DFT results

K3Mo4O12 [R-3] / r2SCAN+U, for its lowest face / surface energy γ: 0.24 J m⁻² / ionisation potential (IP) of the facet: 5.35 eV
rhombohedral C2HfTa [R-3m] / r2SCAN, for its lowest face / surface energy γ: 1.75 J m⁻² / work function: 3.46 eV
rock salt NZr [Fm-3m] / r2SCAN, for its lowest face / surface energy γ: 1.59 J m⁻² / work function: 2.10 eV; vs experimental value: work function = 3.9 eV
Cs4PtSn9 [I4mm] / r2SCAN+rVV10, for its lowest face / surface energy γ: 0.14 J m⁻² / ionisation potential (IP) of the facet: 3.57 eV